| Compound | Case | Theory | Remark | Result |
|---|---|---|---|---|
| clean (2 × 1) Si(001) surface | band of the Ge-Si stretch of SiH2 bonded to C and Ge (one mode per cell) at the reacting site after the step SiH3CH3(g) → SiH2CH3* + H* (at neighbouring atoms of two dimers in one row (bare Ge and bare Ge)), 2.4 nm² surface cell | r2SCAN+rVV10 | the product may have lower forms | average length of the bonds undergoing the stretching vibration 2.374 angstrom; Cartesian spring constant between the bonded atoms along the internuclear axis 8.4 eV/Å² |
| amorphous SiO2 slab bearing 4.1 OH per square nanometer of surface | band of the O-H stretch of OH bonded to Si (2 modes per cell) at the reacting site before the step O-H* + HfCl4 → O-HfCl3* + HCl, 1.5 nm² surface cell | rev-vdW-DF2 | one small patch, and a learned potential made the glass | average length of the bonds undergoing the stretching vibration 0.970 angstrom |
| bare β-Si3N4(0001) | band of the C-H stretch of CH3 bonded to C (mixed with the C-H stretch of CH2 bonded to C and N; the 2nd highest in wavenumber of 3 such; one mode per cell) at the reacting site after the step Hf(NEtMe)4 → Hf(NEtMe)3* + NEtMe*, 1.5 nm² cell | r2SCAN+rVV10 | the product may have lower forms | average length of the bonds undergoing the stretching vibration 1.100 angstrom; Cartesian spring constant between the bonded atoms along the internuclear axis 27.9 eV/Å²; participation of the named motion in the band 54 % |
| Ge(100)-(2×1) with 0.5 ML OH and 0.5 ML H (one of each on every dimer, OH all on one side of the row) | band of the O-H stretch of OH bonded to Ge (the higher in wavenumber of 2 such; one mode per cell) at the reacting site after the step O-H* + HfCl4 → O-HfCl3* + HCl, 1.3 nm² surface cell | GGA-PBEsol | the product may have lower forms | average length of the bonds undergoing the stretching vibration 0.975 angstrom |